DFT results

GGA-PBE run on Si4CGe3 [Pm], neutral C vacancy (site 1 of 2), 32-atom cell finished: mean radial displacement of the defect's first coordination shell (positive outward) = -0.244 Å, maximum host-atom displacement = 1.580 Å
r²SCAN run on FeCo₂NiB₄ [Amm2, orthorhombic], neutral N in an interstitial position (Nᵢ), vs. pure elements, 24 atoms/cell (remark: doubtful) finished: defect formation energy = 4.15 eV
GGA-PBEsol run on ordered Sn₀.₅Ge₀.₅ [Pmma, orthorhombic] finished: cell parameter a = 4.304 Å, lattice parameter b = 4.321 Å, c = 6.145 Å
PET-OMat-S+D3(BJ) (machine-learned potential) run on Al₆P₂As₃Sb [Cm, monoclinic], (010) surface plane, 6.1 Å thin film finished: γ_surf = 0.92 J/m2
GGA-PBE run on Ti₃Co₂₀B₆ [Fm-3m, cubic], neutral interstitial Co (Coᵢ), calculated in a cell of 29 atoms (remark: doubtful) finished: net μ_spin per cell = 17.35 Bohr magnetons
vdW-DF run on W₂MoSi₆ [C222, orthorhombic], (001) surface plane, 13.3 Å thin film finished: work function Φ = 4.20 eV
PBE+D3(BJ) run on MoSeTe [P6₃mc, hexagonal] finished: calculated band gap Eg = 0.55 eV
GGA-PBE run on Sn₃S₅Se, I replacing S (I_S) (site 1 of 2) in a sheet, x_I = 5% finished: vertical distance between the top and bottom atoms = 3.760 Å, mean dopant–neighbour distance over the 3 closest atoms = 3.118 Å, per-atom area change ΔA/A0 = 1.285 %